Crystal; Case; Method; off-center displacement of Pd [Å]
zinc blende CSi; Pd_C, charge +2; DFT (r2SCAN); 0.01